Calculated properties

Crystal  Symmetry  System  Theory  Result
Cd2GeSiP4  I-4  temperature: 600, bands: hse06, carriers: holes, doping: 19  strained cells' levels (r2SCAN, without spin-orbit coupling)  holes' deformation potential 1.0 eV
Cd2GeSiAs4  I-4  -  r2SCAN+rVV10  computed least direct gap 0.65 eV